Calculated properties

Within HISS, the (100) surface of Bi2Te2Se (P21/m) (12.3 Å film) is found to have an ionization potential of 5.56 eV. Within r²SCAN+D3(BJ)-ATM, a nanosheet of ZrSnS3Se (Pmn21, orthorhombic) (1 layer) (remark: doubtful) is found to have an ionization potential of 6.65 eV. Within PBEsol, the BaMgBiH(101) surface (P4/nmm, tetragonal) (8.4 Å film) is found to have an ionization potential of 4.35 eV. the LuBiO3(11-20) surface (R3c, rhombohedral) (5.9 Å film) was studied in PBEsol, where its ionization potential equals 5.26 eV. The (11-20) surface of HgAsP (R3m) (5.1 Å film) was studied in mTASK, where its ionization potential equals 4.46 eV. the Cd2HgTe3(010) surface (Imm2, orthorhombic) (13.8 Å film) was studied in r²SCAN+D3(BJ)-ATM, where its ionization potential equals 5.26 eV. Within LDA, the BiSeI(010) surface (Pnma, orthorhombic) (8.5 Å film) is found to have an ionization potential of 6.01 eV. Measurements on BiSeI (Pnma) find an ionisation energy of 6.3 eV (approximate; BiOI contamination observed on sample surface). the Li2O(110) surface (P42/mnm, tetragonal) (9.1 Å film) was studied in LDA, where its ionization potential equals 3.52 eV. Within LDA, a nanosheet of HfZrS3Se (C2/m, monoclinic) (2 layers) is found to have an ionization potential of 6.24 eV. A thin film exposing the (100) face of TlHBr2 (about 7 Å thick (on the ordered crystal's own axes), with I for the outermost Br) was studied in PBEsol, where its ionization potential equals 5.82 eV. Within HSE06, the Ti2Ru3Sb2(11-20) surface (R3m, rhombohedral) (4.4 Å film) is found to have an ionization potential of 4.45 eV. the high-temperature BaGeO3(100) surface (4.6 Å film) was studied in PBEsol, where its ionization potential equals 5.84 eV. Within r2SCAN, the (010) surface of Na2PtTe2 (Cmc21) (11.4 Å film) is found to have an ionization potential of 4.49 eV. Within WC, the Ca2BN2F(001) surface (Pnma, orthorhombic) (14.9 Å film) is found to have an ionization potential of 4.37 eV. Within r²SCAN+rVV10, a nanosheet of CrSeI (P21/m, monoclinic) (2 layers) is found to have an ionization potential of 5.60 eV. the Cs2AgAuCl6(100) surface (I4/mmm, tetragonal) (14.4 Å film) was studied in PBEsol, where its ionization potential equals 6.11 eV. Within HSEsol, the (110) surface of CaSiN2 (I-42d) (7.4 Å film) is found to have an ionization potential of 5.15 eV. A nanosheet of Ga4Te2SeS was studied in PBEsol, where its ionization potential equals 5.48 eV. Within EV93, the Pb2SSe(101) surface (I41/amd, tetragonal) (10.7 Å film) is found to have an ionization potential of 4.10 eV. the orthorhombic antiperovskite Ba3GeO(100) surface (7.5 Å film) was studied in SOGGA, where its ionization potential equals 1.81 eV. the SiSn(001) surface (P4322, tetragonal) (7.4 Å film, hydrogen-capped) was studied in HSE06, where its ionization potential equals 5.64 eV. the MgCd4S3Te2(100) surface (I-4m2, tetragonal) (8.6 Å film) was studied in TM, where its ionization potential equals 5.45 eV. A neutral W vacancy in a sheet of WMoSeTe3 (36-atom cell) was studied in HSE06 (remark: doubtful), where its ionization potential equals 4.97 eV. A nanosheet of CaSn2S5 (Pmmn, orthorhombic) (3 layers) was studied in optB88-vdW, where its ionization potential equals 6.59 eV. Within HISS, the Li2Nb2Se3S(11-20) surface (P3m1, trigonal) (6.9 Å film) is found to have an ionization potential of 4.33 eV. Within LDA, a nanosheet of Mo2SSe2Te (C2/m, monoclinic) (1 layer) (remark: doubtful) is found to have an ionization potential of 5.27 eV. The (010) surface of MgZn2Te3 (Cmc21) (11.4 Å film) was studied in BLYP, where its ionization potential equals 4.94 eV. the Sn3Se4(110) surface (C2/m, monoclinic) (7.6 Å film) was studied in r2SCAN, where its ionization potential equals 5.23 eV. Within PBEsol, the Rb2Cd2OSe2(010) surface (C2/m, monoclinic) (6.4 Å film) is found to have an ionization potential of 4.52 eV. Within PBEsol, the Ag2GeO3(100) surface (Cmc21, orthorhombic) (14.5 Å film) is found to have an ionization potential of 5.60 eV. the MgAg2SiS4(100) surface (I-42m, tetragonal) (11.0 Å film) was studied in HSEsol, where its ionization potential equals 7.00 eV. Within HISS, the AgIn2SbTe2(110) surface (Cmc21, orthorhombic) (13.7 Å film) is found to have an ionization potential of 5.02 eV.